First-principles data

Q: What does vdW-DF-cx give for MgZrNi2 [Amm2]?
A: The density of states within about 0.2 eV of the Fermi energy is 0.708 states/eV per atom.

Task: estimate the r2SCAN result for Nb2AuC [R-3m] (+1.5% biaxial strain in (10-10), no Poisson relaxation).
Answer: density of states within about 0.2 eV of the Fermi energy 0.502 states/eV per atom, mean magnitude of the group velocity on the Fermi surface 4.787 10⁵ m/s, E_strain 9.455 meV atom⁻¹ and mean in-plane stress σ∥ (positive = tensile) 6.521 GPa

Task: estimate the r2SCAN result for AlBNP [P3m1] ((0001)-plane biaxial strain: +1.5%).
Answer: mean atomic volume 11.7 A^3/atom

Q: What does HSE06 give for Au2Sn [I4/mmm]?
A: The density of states within about 0.2 eV of the Fermi energy is 0.241 states/eV per atom and the mean magnitude of the group velocity on the Fermi surface is 13.17 10⁵ m/s.